First-principles data

| crystal | space group | method | result |
|---|---|---|---|
| VMnCo4Si2 | R-3m | r²SCAN | magnetization M 1.00 μB/atom |
| C<sub>26</sub>H<sub>24</sub>CoN<sub>10</sub>O<sub>4</sub>S<sub>4</sub> | P-1 | r2SCAN+rVV10 | magnetization M 0.04 μB/atom |
| AuLa<sub>3</sub>Zn | Cmcm | r²SCAN | heat of formation -0.46 eV atom⁻¹ |
| MgNiZn<sub>2</sub> | I4/mmm | r²SCAN | g(E<sub>F</sub>) 0.25 per eV per atom |
| CsCeCu2Cl8 | C2/m | r2SCAN+U | largest sphere-integrated spin magnetic moment 0.96 μB |
| Fe<sub>6</sub>Ge<sub>6</sub>Ti | P6/mmm | r²SCAN | closest Fe–Ge contact distance 2.48 Å; closest Ti–Ge contact distance 2.67 Å |
| Cl<sub>6</sub>Li<sub>2</sub>Pa | P4<sub>2</sub>/mnm | r²SCAN | heat of formation -2.17 eV atom⁻¹ |
| SrAl2SnS6 | C2/c | r2SCAN+rVV10 | mean Bader charge on strontium atoms 1.56 e; mean Bader charge on aluminum atoms 2.36 e; mean Bader charge on tin atoms 1.70 e; mean Bader charge on sulfur atoms -1.33 e |
| Ag<sub>2</sub>F<sub>6</sub>Hf | C2/c | r²SCAN | average volume per atom 13.0 A^3/atom |
| RbTcO2F4 | P-421m | r2SCAN with spin–orbit coupling | valence-band spin splitting Δ<sub>v</sub> 0.00 meV; spin splitting of the conduction band 8 meV |
| Ba<sub>3</sub>Cl<sub>2</sub>Cu<sub>2</sub>O<sub>4</sub> | Pmma | HSE06 | theoretical direct band gap 3.25 eV |
| Mg<sub>4</sub>ScZn<sub>7</sub> | P3m1 | r²SCAN | average volume per atom 16.9 A^3/atom |
| MgSc<sub>2</sub>Si<sub>2</sub> | P4/mbm | HSE06 | theoretical band gap 0.00 eV |
| CsRbCoI4 | P21/m | r2SCAN+U+rVV10 | zz component of the Cs electric-field-gradient tensor in its principal axis system 2.27 ×10²¹ V/m²; asymmetry parameter of the electric field gradient at Cs 0.42; modulus of the cesium nuclear quadrupole coupling e²Qq/h 0.188 MHz; maximum cesium nuclear quadrupole resonance (NQR) frequency 0.040 MHz; zz component of the Rb electric-field-gradient tensor in its principal axis system -2.02 ×10²¹ V/m²; asymmetry parameter of the electric field gradient at Rb 0.97 |
| silicon diarsenide | C2/m | r2SCAN with spin–orbit coupling | valence-band spin splitting Δ<sub>v</sub> 0.00 meV; linear-in-k valence-band spin-splitting parameter 0.00 eV Å; spin splitting of the conduction band 0.00 meV; conduction band spin splitting parameter α<sub>c</sub> 0.00 eV Å |
| Sr5(AsO4)3F | P63/m | r2SCAN with spin–orbit coupling | r2SCAN+SOC band gap 4.95 eV |
| Ca<sub>8</sub>PdPt<sub>5</sub> | I-4 | r²SCAN | average Bader volume per Ca atom 14.0 Å^3; average Bader volume per Pd atom 35.3 Å^3; average Bader volume per Pt atom 37.2 Å^3 |
| AgCa<sub>3</sub>Pd<sub>8</sub> | R3m | r²SCAN | lightness (L*) 80; a* (CIELAB colour) 1; b* value 7; metric chroma C*<sub>ab</sub> 7 |
| AuLa<sub>2</sub>Pd<sub>2</sub> | Cmmm | r²SCAN | DOS(E<sub>F</sub>) (with SOC) 0.68 per eV per atom |
| AgHg<sub>2</sub>I | R3m | r2SCAN+rVV10 | zz component of the Ag electric-field-gradient tensor in its principal axis system 4.43 ×10²¹ V/m²; asymmetry parameter of the electric field gradient at Ag 0.00; zz component of the I electric-field-gradient tensor in its principal axis system -32.4 ×10²¹ V/m²; asymmetry parameter of the electric field gradient at I 0.00; modulus of the iodine nuclear quadrupole coupling e²Qq/h 539 MHz; maximum iodine nuclear quadrupole resonance (NQR) frequency 162 MHz |
| C<sub>6</sub>Hf<sub>5</sub>Ti | C2/m | r²SCAN | ρλ along the worst axis 28.1 ×10⁻¹⁶ Ω m² |
| F<sub>6</sub>GeZr | Cmme | r2SCAN+rVV10 | 4d orbital population per Zr atom (occupied states) 1.5; occupied Zr 4d band center relative to the valence band maximum -4.71 eV; 4s orbital population per Ge atom (occupied states) 1.8; occupied Ge 4s band center relative to the valence band maximum -3.38 eV; 4p orbital population per Ge atom (occupied states) 0.8; occupied Ge 4p band center relative to the valence band maximum -3.88 eV |
| Ca<sub>4</sub>Ga<sub>2</sub>Ge<sub>5</sub> | P2/m | r²SCAN | ρλ along the worst axis 38.4 ×10⁻¹⁶ Ω m² |
| F<sub>4</sub>Hg<sub>2</sub>Pd | Immm | r2SCAN+rVV10 shifted to the HSE06 gap | optical absorption edge at 1 μm⁻¹ (direct transitions only) 2.98 eV; theoretical blueshift of the absorption onset from the bandgap 0.09 eV; optical absorption edge at 10 μm⁻¹ (direct transitions only) 3.34 eV; α<sub>dir</sub>(589 nm) 0.00 per μm; ideal solar cell efficiency for a 0.5 μm thick absorber with direct absorption only 4.7 % |